{"formula": "Ga2BN3", "sg": "#38", "xc": "rev-vdW-DF2", "hole effective mass (harmonic mean over directions) [m₀]": 2.836}
{"formula": "Hf2ZrSn2S10", "sg": "#8", "case": "2D form, 2 layers", "xc": "rVV10", "hole effective mass (harmonic mean over directions) [m₀]": 0.494}
{"formula": "Pt2AgS3", "sg": "#164", "xc": "TPSS", "hole effective mass (harmonic mean over directions) [m₀]": 0.589}
{"formula": "Cd4HgS3Te2", "sg": "#8", "xc": "r²SCAN+D4", "remark": "doubtful", "hole effective mass (harmonic mean over directions) [m₀]": 0.216}
{"formula": "SrPb2I2Br4", "sg": "#6", "xc": "rVV10", "remark": "doubtful", "hole effective mass (harmonic mean over directions) [m₀]": 0.924}
{"formula": "MgVI4", "sg": "#10", "xc": "rVV10", "hole effective mass (harmonic mean over directions) [m₀]": 2.498, "Hill-averaged shear modulus GH [GPa]": 11.67, "VRH Young's modulus [GPa]": 29.71, "maximum spin magnetic moment on a single atom [Bohr magnetons]": 2.741, "νH": 0.273}
{"formula": "BaCa4Te5", "sg": "#12", "xc": "AK13", "hole effective mass (harmonic mean over directions) [m₀]": 0.518}
{"formula": "SrSbVO5", "sg": "#2", "xc": "r2SCAN meta-GGA", "hole effective mass (harmonic mean over directions) [m₀]": 1.475}
{"formula": "Ba2Bi2S5", "sg": "#12", "xc": "DFT (PBEsol)", "remark": "doubtful", "hole effective mass (harmonic mean over directions) [m₀]": 0.378}
{"formula": "Al2SnIBr5", "sg": "#1", "xc": "SOGGA11", "hole effective mass (harmonic mean over directions) [m₀]": 1.539}
{"formula": "K2Li3Br5", "sg": "#12", "xc": "DFT (PBEsol)", "hole effective mass (harmonic mean over directions) [m₀]": 1.120, "Hill-averaged shear modulus GH [GPa]": 8.99, "VRH Young's modulus [GPa]": 23.01, "νH": 0.280, "polycrystalline P-wave velocity [km s⁻¹]": 3.064}
{"formula": "LiScI4", "sg": "#12", "xc": "TM", "remark": "doubtful", "hole effective mass (harmonic mean over directions) [m₀]": 0.978}
{"formula": "K2O6IBr", "sg": "R3m", "xc": "DFT (PBEsol)", "hole effective mass (harmonic mean over directions) [m₀]": 0.895, "Hill-averaged shear modulus GH [GPa]": 15.06, "VRH Young's modulus [GPa]": 36.90, "elastic stiffness constant C11 [GPa]": 50.06, "elastic stiffness constant C12 [GPa]": 15.57, "elastic stiffness constant C13 [GPa]": 13.54}
{"formula": "Cs2NaLaBr4Cl2", "sg": "#139", "xc": "DFT (PBEsol)", "remark": "doubtful", "hole effective mass (harmonic mean over directions) [m₀]": 1.464}
{"formula": "Pb4Cd2Se5Te", "sg": "P-3m1", "xc": "optB88-vdW", "hole effective mass (harmonic mean over directions) [m₀]": 0.222, "Hill-averaged shear modulus GH [GPa]": 23.19, "VRH Young's modulus [GPa]": 59.90, "elastic stiffness constant C11 [GPa]": 75.86, "elastic stiffness constant C12 [GPa]": 32.53}
{"formula": "Na4Al2Sc2Te3Se5", "sg": "#8", "xc": "r2SCAN meta-GGA", "hole effective mass (harmonic mean over directions) [m₀]": 0.381, "ΔH_mix relative to Na2AlScTe4 (P2/m) and Na2AlScSe4 (P2/m) [meV atom⁻¹]": 25.73}
{"formula": "LuScTa2O8", "sg": "#3", "xc": "r2SCAN meta-GGA", "remark": "doubtful", "hole effective mass (harmonic mean over directions) [m₀]": 2.176}
{"formula": "YBi2ScO6", "sg": "#1", "xc": "OFR2", "remark": "doubtful", "hole effective mass (harmonic mean over directions) [m₀]": 3.004}
{"formula": "BaSeAsPO8", "sg": "#8", "xc": "optB88-vdW", "remark": "doubtful", "hole effective mass (harmonic mean over directions) [m₀]": 2.140}
{"formula": "BaBi2O4", "sg": "#166", "xc": "DFT (PBEsol)", "hole effective mass (harmonic mean over directions) [m₀]": 1.270}
{"formula": "Fr6H2BrF3", "sg": "#8", "xc": "DFT (PBEsol)", "remark": "doubtful", "hole effective mass (harmonic mean over directions) [m₀]": 7.099}
{"formula": "KNaSrCaBr6", "sg": "#146", "xc": "DFT (PBEsol)", "hole effective mass (harmonic mean over directions) [m₀]": 1.097, "Hill-averaged shear modulus GH [GPa]": 6.96, "VRH Young's modulus [GPa]": 18.75, "elastic stiffness constant C11 [GPa]": 30.13, "elastic stiffness constant C12 [GPa]": 17.42, "elastic stiffness constant C13 [GPa]": 16.40}
{"formula": "SrSn2O3", "sg": "#63", "xc": "AM05", "hole effective mass (harmonic mean over directions) [m₀]": 0.224}
{"formula": "Sr4Po3S", "sg": "#221", "xc": "DFT (PBEsol)", "hole effective mass (harmonic mean over directions) [m₀]": 0.266, "Hill-averaged shear modulus GH [GPa]": 21.37, "VRH Young's modulus [GPa]": 53.21, "max. Γ phonon freq. (computed cell) [cm^-1]": 137.5, "νH": 0.245, "polycrystalline P-wave velocity [km s⁻¹]": 3.292}
{"formula": "In2S5", "sg": "#12", "xc": "r²SCAN+D3(BJ)", "remark": "doubtful", "hole effective mass (harmonic mean over directions) [m₀]": 1.478}
{"formula": "BaSr3Mg2Si4O14", "sg": "#8", "xc": "DFT (PBEsol)", "remark": "doubtful", "hole effective mass (harmonic mean over directions) [m₀]": 3.310}
{"formula": "antiperovskite Sr3GeO", "sg": "#62", "xc": "r2SCAN meta-GGA", "hole effective mass (harmonic mean over directions) [m₀]": 0.194}
{"formula": "ZnHg2In3P3S3", "sg": "#8", "xc": "DFT (PBEsol)", "remark": "doubtful: the gap is so narrow that the bands may be inverted", "hole effective mass (harmonic mean over directions) [m₀]": 0.127}
{"formula": "BaSr2Pb2Nb4O15", "sg": "#156", "xc": "r2SCAN meta-GGA", "hole effective mass (harmonic mean over directions) [m₀]": 1.756}
{"formula": "MgCd2ZnTe3S", "sg": "#8", "xc": "SCAN+rVV10", "hole effective mass (harmonic mean over directions) [m₀]": 0.289, "ΔH_mix relative to MgCd2ZnTe4 (P-42m) and MgCd2ZnS4 (P-42m) [meV atom⁻¹]": 30.19}
{"formula": "Ba2SnTe3", "sg": "#164", "xc": "DFT (PBEsol)", "hole effective mass (harmonic mean over directions) [m₀]": 0.625, "Hill-averaged shear modulus GH [GPa]": 18.84, "VRH Young's modulus [GPa]": 48.10, "elastic stiffness constant C11 [GPa]": 58.67, "elastic stiffness constant C12 [GPa]": 17.49}
{"formula": "Rb2NaAs", "sg": "P63/mmc", "xc": "HSEsol", "hole effective mass (harmonic mean over directions) [m₀]": 0.869}